Simulation summary

GGA-PBE predicts that a germanium dopant on an aluminum site (site 3 of 3) in GaAl3O6 (space group Cm) (1 of 12 replaced) has a net spin moment of the cell of 0.926 μB and a largest spin moment on one atom of 0.147 μB.
optB88-vdW gives a neutral Zn vacancy in Mg2ZnO3 (space group P21/m) (24-atom cell, from the pure elements) (remark: doubtful: it includes the strain energy of another functional's geometry) a defect formation energy of 5.61 eV.
optB88-vdW predicts that the (110) surface of TiWSi4 (space group F222) (6.1 Å film) has a work function of 4.46 eV.
PET-OMAD-S (machine-learned potential) gives MoW2Sn6 (space group C222) a volume of 19.1 Å³ per atom.
SevenNet-l3i5+D3(BJ) (machine-learned potential) predicts that a chlorine dopant on a fluorine site (site 4 of 4) in Al2GaF9 (space group Cmmm) (1 of 18 replaced) has a substitution energy of 3.65 eV.
GGA-PBE predicts that AlGa3In2As6 (space group C2) has a mean distance from As to its 4 nearest neighbours of 2.552 Å.
PET-OMAD-S (machine-learned potential) gives Hg2Zr2P3Cl3 (space group C2/m) (remark: doubtful: it includes the strain energy of another functional's geometry) an energy of formation of -0.64 eV per atom.
GGA-PBEsol gives a neutral silicon antisite on the germanium site (site 2 of 5) in Ge5Si (space group P3m1) (24-atom cell, Ge-rich growth conditions) a defect formation energy of -0.11 eV.